DFT results

r²SCAN run on wurtzite-structure Al₀.₆₇Sc₀.₃₃N with 8.33% of its cation sites occupied by Lu, stress-free, single Al₂₈Sc₁₆Lu₄N₄₈ special quasirandom structure, collective polarization reversal through the hexagonal-BN-like intermediate (remark: the same calculation in r2SCAN+rVV10 missed its lab check; real films switch at far lower fields) finished: Ec (intrinsic, max. path slope, forward) = 12.1 MV/cm, backward intrinsic coercive field (maximum-slope estimate from the switching path) = 12.0 MV/cm
r²SCAN+rVV10 run on HfO₂:Ca (Pca2₁, 6.25% cation-site substitution, 3.12% of O sites vacant for charge balance), cell relaxed to zero stress, single Hf₃₀Ca₂O₆₂ SQS, all units switched together through Pbcm, oxygen penetrating the cation planes (remark: this method missed its lab check; real films switch at far lower fields) finished: Ec (intrinsic, max. path slope, forward) = 19.2 MV/cm, backward intrinsic coercive field (maximum-slope estimate from the switching path) = 19.2 MV/cm